DFT results

Q: What does evGW0@r²SCAN give for Nb replacing Zr in thallium zirconium bromide Tl2ZrBr6 (R-3) (1 out of 4)?
A: The calculated maximum gap around the Fermi energy is 1.842 eV and the calculated occupied-unoccupied gap is 1.710 eV.

Q: What does PBEsol give for Nb substituting for Np in YNpSb2 (P4/mmm) (1 in 8)?
A: The energy of substitution is 0.50 eV.

Task: estimate the MS-B86bl result for the copper thallium indium sulfide Cu2TlInS4 (I-4).
Answer: calculated occupied-unoccupied gap 0.000 eV

Q: What does LDA give for the hafnium vanadium arsenide Hf6VAs2 (P31m)?
A: The N(E) within ~0.4 eV of E_F is 0.771 states/eV per atom.

Q: What does r²SCAN give for Pt replacing Pd (13-fold site) in lanthanum rhodium palladium boride La2Rh2Pd4B (P4/mmm) (1 out of 16)?
A: The lattice parameter a is 4.279 Å, the length of lattice vector c is 8.328 Å, the avg. dopant–NN distance is 2.128 Å and the volume change per atom is 0.082 %.

Q: What does PBEsol give for Ba2CuAgAs2 (Amm2)?
A: The N(E) within ~0.4 eV of E_F is 0.116 states/eV per atom.

Task: estimate the LDA result for Ni replacing Fe in iron boride Fe2B3 (P63/mmc) (doped with 25% nickel).
Answer: N(E) within ~0.4 eV of E_F 0.413 states/eV per atom

Task: estimate the vdW-DF3-opt2 result for Hf6InAl (P4/mmm).
Answer: N(E) within ~0.4 eV of E_F 0.831 states/eV per atom

Task: estimate the PET-MAD-S 1.6 (machine-learned potential) result for a (001)-oriented barite-type potassium tetrafluoroborate surface (10.5 Å thick film).
Answer: E_surf 0.19 J/m^2

Task: estimate the HSE06 result for Sb substituting for Te (next to 3 In, 2 Pb and 1 Th) in ThIn2PbTe4 (P2/m) (1 in 16).
Answer: calculated maximum gap around the Fermi energy 0.436 eV and calculated occupied-unoccupied gap 0.000 eV

Task: estimate the r²SCAN result for Sb replacing As (next to 6 Os and 3 Zr) in zirconium osmium arsenide ZrOsAs (P31m) (1 out of 9).
Answer: lattice parameter a 6.587 Å, length of lattice vector c 4.036 Å, doped-site bond distance d_avg, averaged over the 9 nearest neighbours 2.739 Å and volume change per atom 1.906 %

Q: What does r²SCAN give for Hf2TaRu (P4/mmm)?
A: The mean atomic volume is 18.4 Å³/atom.

Task: estimate the OFR2 result for Cd4Pt4Si3Ge (Pm) (remark: doubtful: it includes the strain energy of another functional's geometry).
Answer: ΔH_f -0.37 eV per atom

Q: What does r²SCAN give for Al3In3P2As3Sb (Pmm2)?
A: The bulk modulus B is 67 GPa.

Task: estimate the PET-MAD-S 1.6 (machine-learned potential) result for the bismuth molybdenum nitride BiMoN3 (C2/c).
Answer: Θ_D (elastic) 283.1 K

Task: estimate the PBEsol result for the (001) surface of Ta-Pt compound TaPt8 (I4/mmm) (7.8 Å thick film).
Answer: N(E) within ~0.2 eV of E_F 1.055 states/eV per atom

Q: What does HSE06 give for P replacing Sb in silver antimony sulfide (Pnma) (1 out of 8) (remark: doubtful: it includes the strain energy of another functional's geometry)?
A: The energy of substitution is 0.43 eV.

Task: estimate the LDA result for a (001)-oriented ordered In0.5Al0.5Se surface (C2/c) (7.4 Å thick film).
Answer: electron affinity (EA) 3.77 eV

Q: What does PBEsol+D3(BJ) give for a neutral Al antisite on the In site (next to 2 N and 2 P) in In2Al2N3P (Pm) (-2.4% biaxial strain in the (001) plane of the ordered structure, 32-atom supercell, referenced to the pure elements) (remark: doubtful: it includes the strain energy of another functional's geometry)?
A: The E_f is -2.81 eV.

Task: estimate the PBEsol result for the strontium oxide SrO3 (Aea2).
Answer: conduction-band effective mass 1.23 m0

Task: estimate the optPBE-vdW result for the (110) surface of Zr-Nb-Mn compound ZrNbMn2 (P4/mmm) (4.3 Å thick film).
Answer: WF 4.17 eV

Task: estimate the PBEsol result for a neutral Fe antisite on the Si site (3-fold site) in lanthanum iron silicide LaFeSi2 (P21/m) (vs. pure elements, 32 atoms/cell).
Answer: E_f 2.11 eV

Task: estimate the HSE06 result for a (100)-oriented Cd6SSe4Te surface (C2) (6.5 Å thick film).
Answer: calculated minimum vertical band gap 2.311 eV

Task: estimate the AK13 result for vanadium replacing In in delafossite silver indium oxide (R-3m) (1 out of 7).
Answer: total spin moment m_s of the cell 2 μ_B and maximum spin magnetic moment on a single atom 1.969 μ_B

Q: What does r²SCAN give for La replacing Ba in barium calcium sulfide Ba2CaS3 (P-3m1) (doped with 25% lanthanum) (remark: doubtful)?
A: The total spin moment m_s of the cell is 0.225 μ_B and the maximum spin magnetic moment on a single atom is 0.066 μ_B.

Task: estimate the HSE06 result for Ba2AlSiP (P21/m).
Answer: ΔH_f -0.72 eV per atom

Task: estimate the EAM (force field) result for the Ti-Pd-Au compound Ti4Pd4Au3 (I4/mmm) (remark: doubtful: it relaxed to a cell whose proportions differ from the given one's by over 8%).
Answer: mean atomic volume 17.0 Å³/atom

Q: What does r²SCAN give for Cr5Te6Se2 (C2/m)?
A: The N(E) within ~0.4 eV of E_F is 0.323 states/eV per atom, the spin polarisation of the electronic states near the Fermi level is 52.96 % and the maximum spin magnetic moment on a single atom is 3.308 μ_B.

Task: estimate the rev-vdW-DF2 result for Hf replacing Ta in ditantalum silicide (I4/mcm) (1 out of 16).
Answer: N(E) within ~0.4 eV of E_F 0.591 states/eV per atom

Task: estimate the vdW-DF-cx result for the (010) surface of potassium bromide KBr2 (C2/m) (7.4 Å thick film).
Answer: ionization potential 5.71 eV

Q: What does v2-sregTM give for the gold indium antimonide Au3In2Sb (Cmcm)?
A: The N(E) within ~0.4 eV of E_F is 0.363 states/eV per atom.

Task: estimate the PBEsol result for Mn3SiGe (R-3m).
Answer: ΔH_f -0.23 eV per atom